First-principles data

At the r²SCAN level, Sc3SbTe3 (Amm2) shows a formation energy from the elements of -1.3 eV per atom.
At the r²SCAN level, La2IrAu3Ga4 (P-4m2) shows a formation energy from the elements of -0.7 eV per atom.
According to r2SCAN+U, CuMnF6 (P-1) has a formation energy from the elements of -2.3 eV per atom.
At the r²SCAN level, CaNpAl4 (F-43m) shows a formation energy from the elements of -0.3 eV per atom.
According to r2SCAN+U, RbCoFeF7 (Pc) has a formation energy from the elements of -2.6 eV per atom.
According to r²SCAN, V3Al (P4/mmm) has a formation energy from the elements of -0.2 eV per atom.
According to PBE, Mn3O2S (Cc) has a formation energy from the elements of -1.1 eV per atom.
At the r²SCAN level, TlMo4O6 (P4/mbm) shows a formation energy from the elements of -1.7 eV per atom.
According to PBE, NiF2 (R-3m) has a formation energy from the elements of -1.6 eV per atom. Experimentally, NiF2 (P42/mnm) has a formation enthalpy of -159.5 kcal/mol (298 K).
At the r2SCAN+rVV10 level, Au2SiS4 (P2/c) shows a formation energy from the elements of -0.3 eV per atom.
At the PBE level, Fe2B (Fddd) shows a formation energy from the elements of -0.3 eV per atom. In the lab, Fe2B (tetragonal, I4/mcm) shows a formation enthalpy of -71.2 kJ/mol.
At the r²SCAN level, RbSbOF4 (P-1) shows a formation energy from the elements of -2.6 eV per atom.
At the r2SCAN+D4 level, C12N8S2 (C2/m) shows a formation energy from the elements of 0.4 eV per atom.
At the r²SCAN level, Y2Cu17 (R-3m) shows a formation energy from the elements of -0.1 eV per atom.
According to r²SCAN, CsPtF4 (P4/mmm) has a formation energy from the elements of -2.0 eV per atom.
At the HSEsol level, RbAgSe2 (P4/mbm) shows a formation energy from the elements of -0.5 eV per atom.
At the r²SCAN level, BaLu2MgO5 (Immm) shows a formation energy from the elements of -3.4 eV per atom.
At the r²SCAN level, ScCo5 (P6/mmm) shows a formation energy from the elements of -0.1 eV per atom.
At the r²SCAN level, FeVS2 (P-3m1) shows a formation energy from the elements of -0.9 eV per atom.
At the r²SCAN level, Lu2TcO5 (C2/m) shows a formation energy from the elements of -3.1 eV per atom.
At the r2SCAN+rVV10 level, YTi6Cl16 (Pnnm) shows a formation energy from the elements of -2.0 eV per atom.
At the r²SCAN level, EuO(OH) (R-3m) shows a formation energy from the elements of -2.4 eV per atom.
According to r²SCAN, NaLaTiO4 (Ama2) has a formation energy from the elements of -3.2 eV per atom.
According to r²SCAN, CuNI (Pnnm) has a formation energy from the elements of -0.1 eV per atom.